DFT results

Task: estimate the HSE06 hybrid DFT result for vacancy-assisted diffusion of substitutional F on O sites in monoclinic HfO$_2$ (path: the lowest for long-range travel within one plane, charge +3) (remark: the pair may not be bound; not checked against measurements).
Answer: diffusion barrier 1.50 eV

Q: What does RPBE give for vacancy-assisted diffusion of substitutional P on Si sites in C54-TiSi$_2$ (path: the lowest for long-range travel along one line) (remark: not checked against measurements)?
A: The diffusion barrier is 0.82 eV.

Task: estimate the r2SCAN meta-GGA result for Mo migration by the interstitial mechanism in 4H-SiC (space group P63mc) (path: the lowest for long-range travel within one plane, charge +1) (remark: not checked against measurements).
Answer: diffusion barrier 3.26 eV

Q: What does optB86b-vdW on r2SCAN geometries give for Ru migration by the vacancy mechanism in TaN (space group P-6m2) (on N's site, paired with a vacancy of N) (remark: not checked against measurements; activation energies built on it missed their lab check)?
A: The migration energy in the (001) plane is 3.81 eV, the upper bound on the barrier to 3D long-range migration, E$_m$ is 4.90 eV and the highest saddle-point energy for solute jumps, relative to the most stable solute–vacancy pair is 1.69 eV.

Q: What does GGA-PBEsol give for vacancy-assisted diffusion of substitutional Fe on Ga sites in wurtzite GaN (path: the lowest for long-range travel within one plane, charge -3) (remark: not checked against measurements)?
A: The diffusion barrier is 1.84 eV.